1. HfO₂ in Pca2₁, N_O, O site with 3 Hf ligands, mean bond length 2.10 Å, net spin moment 0 μB when the charge is +3 and 1 μB when it is +2: HISS + one-dimensional multiphonon theory with HSE06 coupling (remark: it has rearranged away from the named sites; a lower electronic state was found; the carrier changes its orbital on the way; one vibration describes it poorly; such values missed their lab check badly, and real capture can be far faster) direct multiphonon capture cross-section at 300 K (hole capture at charge +2) 5.1e-20 cm²
2. 4H-SiC in P6₃mc, nearest-neighbor Vac_C–P_C pair, h and k C sites, moment 1 μB for q = +2 and 0 μB for q = +1, metastable structure for q = +2: HSE06 + one-dimensional multiphonon theory (remark: such values missed their lab check badly, and real capture can be far faster) direct multiphonon capture cross-section at 300 K (hole capture at charge +1) 1.7e-17 cm², direct multiphonon capture cross-section at 150 K (hole capture at charge +1) 2.3e-18 cm², direct multiphonon capture cross-section at 450 K (hole capture at charge +1) 4.8e-17 cm², direct multiphonon capture coefficient at 300 K (hole capture at charge +1) 1.6e-10 cm³/s, activation energy of the capture cross-section near 300 K (hole capture at charge +1) 0.07 eV
3. Si, nearest-neighbor Al_Si–Al_Si pair, spin magnetic moments of 1 and 0 μB in charge states -1 and -2, respectively: r²SCAN + one-dimensional multiphonon theory with HSE06 coupling (remark: the pair isn't bound at some charges; one charge would lose its carrier to a band; other routes probably dominate; such values missed their lab check badly, and real capture can be far faster) direct multiphonon capture cross-section at 300 K (electron capture at charge -1) 1e-22 cm²
4. alpha-Al2O3 in R-3c, Ta on Al's site, net spin 0 μB at charge +2 and 1 μB at charge +1: r²SCAN + one-dimensional multiphonon theory with HSE06 coupling (remark: from an extrapolated curve; other routes probably dominate; depends on where the coupling is taken; such values missed their lab check badly, and real capture can be far faster) direct multiphonon capture cross-section at 300 K (electron capture at charge +2) 1.6e-21 cm²